Simulation summary

With PBE0-D3(BJ)/SMD//B3LYP-D4, we obtain for Zr-O bond breaking by H3PO4(aq) in ZrO2 modeled as a Zr(OH)3-OZr(OH)3 cluster (1 further explicit water, [etchant] = 1 M, path with the metal binding the incoming group first) (remark: this method missed its lab check; the metal has fewer neighbors than in many solids, so may react far more easily than its film; the metal may hold too few waters; ωB97M-V's barriers on metals are below measured ones; forms with a further bridge, which can be much lower, were left out) a Gibbs energy barrier at 25 °C (largest rise from the reactants or any minimum reached first, even off the path) of 49.6 kJ/mol and a log10 of the Eyring rate per bond in s⁻¹ (25 °C, 1 mol/L of etchant) of 4.1.
Calculations on Sn–N bond breaking by HF2⁻(aq) in the SnF3-NHSn(OH)3 cluster model of an oxidized Sn nitride surface (3 added explicit waters, c(etchant) = 1 mol/L, via initial addition of the new group to the metal) with ωB97M-V/C-PCM//B3LYP-D4 (remark: this method missed its lab check; the metal has fewer neighbors than in many solids, so may react far more easily than its film; the metal may hold too few waters; ωB97M-V's barriers on metals are below measured ones; forms with a further bridge, which can be much lower, were left out) yield a Gibbs energy barrier at 25 °C (largest rise from the reactants or any minimum reached first) of 105.5 kJ/mol and a log10 of the Eyring rate per bond in s⁻¹ (25 °C, 1 mol/L of etchant) of -5.7.
Calculations on germanium-silicon bond oxidation by an aqueous etchant of H2O2 plus HF in the Ge(SiH3)3-SiH3 cluster used to model SiGe (3 explicit H2O added, c(etchant) = 1 mol/L, etchant parts already associated, alternative path other than the lowest, one-step oxidation) with LC-ωPBE-D3(BJ)/SMD//B3LYP-D4 (remark: this method missed its lab check; ωB97M-V's barriers for Ge and SiGe are far above those from measured etch rates) yield a Gibbs energy barrier at 25 °C (largest rise from the reactants or any minimum reached first) of 144.9 kJ/mol.
Calculations on the aqueous reaction of HF with Si(NH2)2(OH)–NHSiH3 (a molecular model of silicon nitride) to cleave the Si–N linkage (2 added explicit waters, c(etchant) = 1 mol/L, along the associative path) with LC-ωPBE-D3(BJ)/SMD//B3LYP-D4 (remark: this method missed its lab check; probably overstates the barrier, as another protonated group would leave first; a deeper minimum may come first, from which it would be higher; ωB97M-V's Si-N barriers are far below those from measured etch rates) yield a Gibbs energy barrier at 25 °C (largest rise from the reactants or any minimum reached first) of 49.7 kJ/mol and a log10 of the Eyring rate per bond in s⁻¹ (25 °C, 1 mol/L of etchant) of 4.1.
With r2SCAN-D4/SMD//B3LYP-D4, we obtain for the aqueous cleavage of the Si-Si bond of Si(OH)F-Si on an edge of a ten-atom cage cut from silicon and capped with H, as on a (100) face (a cluster model of silicon) by HF with H3O⁺ (3 further explicit waters, etchant at 1 mol/L, its parts already together, an alternative to the lowest path found, associative path) (remark: this method missed its lab check) a Gibbs energy barrier at 25 °C (largest rise from the reactants or any minimum reached first) of 92.2 kJ/mol.
Calculations on SiGe cluster model SiH(GeH3)(OH)-H undergoing Si-H oxidation by aqueous HO2⁻ (explicit solvation by 3 extra waters, 1 molar etchant, oxidation in more than one elementary step) with ωB97M-V/SMD//B3LYP-D4 (remark: this method missed its lab check; probably too high, as this functional overestimates saddles with a long O-O bond) yield a Gibbs energy barrier at 25 °C (largest rise from the reactants or any minimum reached first) of 63.4 kJ/mol, a log10 of the Eyring rate per bond in s⁻¹ (25 °C, 1 mol/L of etchant) of 1.7 and a log10 of the second-order Eyring rate constant per bond in L mol⁻¹ s⁻¹ (25 °C, dilute limit) of 3.6.
Calculations on the aqueous Ge(SiH3)3-OH + HF2⁻ reaction (Ge–O cleavage, SiGe cluster model) (3 added explicit waters, c(etchant) = 1 mol/L, along the associative path) with r2SCAN-D4/SMD//B3LYP-D4 (remark: this method missed its lab check) yield a Gibbs energy barrier at 25 °C (largest rise from the reactants or any minimum reached first) of 40.9 kJ/mol and a log10 of the Eyring rate per bond in s⁻¹ (25 °C, 1 mol/L of etchant) of 5.6.
Calculations on the aqueous reaction Si(OH)3-NHSiF3 + OH⁻ (Si–N scission, SiN_x cluster model) (3 added explicit waters, c(etchant) = 1 mol/L, along the associative path) with ωB97M-V/SMD//B3LYP-D4 (remark: this method missed its lab check; ωB97M-V's Si-N barriers are far below those from measured etch rates) yield a Gibbs energy barrier at 25 °C (largest rise from the reactants or any minimum reached first) of 58.7 kJ/mol, a log10 of the Eyring rate per bond in s⁻¹ (25 °C, 1 mol/L of etchant) of 2.5 and a log10 of the second-order Eyring rate constant per bond in L mol⁻¹ s⁻¹ (25 °C, dilute limit) of 6.5.
With ωB97M-V/SMD//B3LYP-D4, we obtain for the breaking of the silicon–silicon bond in SiH(SiH3)(OH)-SiH3 (a molecular model of silicon) by the F⁻ anion with the NH4⁺ cation in water (associative mechanism, 3 additional explicit waters, preformed etchant complex at 1 mol/L) (remark: this method missed its lab check) a Gibbs energy barrier at 25 °C (largest rise from the reactants or any minimum reached first) of 59.5 kJ/mol and a log10 of the Eyring rate per bond in s⁻¹ (25 °C, 1 mol/L of preassociated etchant) of 2.4.
Calculations on the aqueous cleavage of the Si-N bond of Si(NH2)2(OH)-NHSiH3 (a cluster model of silicon nitride) by HF2⁻ (2 further explicit waters, etchant at 1 mol/L, an alternative to the lowest path found, associative path) with DLPNO-CCSD(T)/CBS//B3LYP-D4 plus ωB97M-V/SMD solvation (remark: this method missed its lab check; ωB97M-V's Si-N barriers are far below those from measured etch rates) yield a Gibbs energy barrier at 25 °C (largest rise from the reactants or any minimum reached first) of 91.5 kJ/mol.
Calculations on the aqueous Ge–Si oxidation reaction between H2O2 and the GeH2(SiH3)–SiH3 molecular cluster model of SiGe (etchant 1 mol dm⁻³, 1 additional explicit solvent water, stepwise oxidation) with DLPNO-CCSD(T)/CBS//B3LYP-D4 plus ωB97M-V/SMD solvation (remark: this method missed its lab check; ωB97M-V's barriers for Ge and SiGe are far above those from measured etch rates) yield a Gibbs energy barrier at 25 °C (largest rise from the reactants or any minimum reached first) of 151.7 kJ/mol and a log10 of the Eyring rate per bond in s⁻¹ (25 °C, 1 mol/L of etchant) of -13.8.
Calculations on the oxidative attack of H2O2 together with NH3 on the Si–Si bond of the silicon model cluster SiF3-SiH3 in water (3 extra explicit H2O, preassociated etchant at 1 mol/L, multistep oxidation) with LC-ωPBE-D3(BJ)/SMD//B3LYP-D4 (remark: this method missed its lab check; a deeper minimum may come first, from which it would be higher) yield a Gibbs energy barrier at 25 °C (largest rise from the reactants or any minimum reached first) of 56.0 kJ/mol and a log10 of the Eyring rate per bond in s⁻¹ (25 °C, 1 mol/L of preassociated etchant) of 3.0.